Calculated properties

Q: What does r2SCAN+rVV10 give for a periodic (111) heterostructure of alternating SrTiO3 and SrZrO3 perovskite layers (period of 1 + 3 cation planes, relaxed to zero stress) (remark: not checked against measurements)?
A: The total energy relative to the perovskite end members (0.25 SrTiO3 + 0.75 SrZrO3) is 61.3 meV per formula unit.

Task: estimate the DFT-LDA result for Zr-doped SrTiO3 perovskite (6 Zr replacing Ti per 8 f.u.) (quasi-random site occupation (one cell), zero-stress geometry) (remark: not checked against measurements).
Answer: total energy relative to the perovskite end members (0.25 SrTiO3 + 0.75 SrZrO3) 64.3 meV per formula unit